DFT results

At the r2SCAN+D3(BJ) level, La2SeF2Cl2 (R-3m) (+2.4% uniaxial strain along [1-100], other dimensions held) shows a mean nearest-neighbor separation of 2.697 Å, a shortest La–neighbor distance in the first coordination shell of 2.437 Å and a longest center-to-vertex distance in the La coordination polyhedron of 2.478 Å.